We ran HSE06+TS (on r2SCAN+D4's structures) on Nb3Te2 (space group I4/mmm, No. 139) (scheme: MBD-FI, parts: layers) and found that its exfoliation energy from HSE06 with the Tkatchenko–Scheffler correction is 57.77 meV Å⁻².